Simulation summary

LAK on r2SCAN geometries predicts that In-doped 3C-SiC (F-43m, 7.6×10²⁰ cm⁻³, 1.56% of Si sites substituted) (neutral dopants in a periodic supercell, undoped r2SCAN lattice parameters, without SOC) (remark: not checked against measurements; its carriers are neither clearly free nor bound; the valence band edge is ill-defined) has a ΔE on doping, lowest split VBM level (minority spin) of -0.158 eV, a spectral weight of the lowest minority-spin level formed by the splitting of the top of the valence band of 58 %, a minority-spin VB edge shift (doped − undoped), second-lowest split level of 0.298 eV and a share of the valence-band-edge spectral weight in its second-lowest split component (minority spin) of 40 %.
LAK on r2SCAN geometries predicts that Ge-doped 3C-SiC (F-43m) with 6.25% of the C sites substituted (3.0×10²¹ cm⁻³) (neutral dopants in a periodic supercell, undoped r2SCAN lattice parameters, without SOC) (remark: not checked against measurements) has a valence band edge shift due to doping (lowest split component) of -0.674 eV, a share of the valence-band-edge spectral weight in the lowest split level of 41 %, a doping-induced shift of the second-lowest sublevel of the split valence band edge of 0.702 eV and a share of the valence-band-edge spectral weight in the second-lowest split level of 55 %.
LAK on r2SCAN geometries predicts that Te-doped GaN (P63mc, 1.39% of N sites substituted, 6.1×10²⁰ cm⁻³) (neutral dopants in a periodic supercell, undoped r2SCAN lattice parameters, without SOC) (remark: not checked against measurements) has a valence band edge shift due to doping (lowest split component) of -0.155 eV, a share of the valence-band-edge spectral weight in the lowest split level of 12 %, a doping-induced shift of the second-lowest sublevel of the split valence band edge of 0.065 eV and a share of the valence-band-edge spectral weight in the second-lowest split level of 81 %.
LAK on r2SCAN geometries predicts that N-substituted Si3Ge (P-4m2, 6.25% of Ge atoms replaced, dopant density 7.5×10²⁰ cm⁻³) (ordered alloy, periodic array of neutral dopants, at the undoped r2SCAN lattice, site symmetry m, no spin-orbit coupling) (remark: not checked against measurements; another form is close in energy, and other methods may prefer it) has a ΔE on doping, lowest split VBM level (minority spin) of -0.135 eV, a spectral weight of the lowest minority-spin level formed by the splitting of the top of the valence band of 10 %, a minority-spin VB edge shift (doped − undoped), second-lowest split level of -0.087 eV, a share of the valence-band-edge spectral weight in its second-lowest split component (minority spin) of 45 %, a shift on doping of the third-lowest level into which the valence band edge splits (minority spin) of 0.004 eV and a spectral weight of the third-lowest level into which the valence band edge splits (minority spin) of 33 %.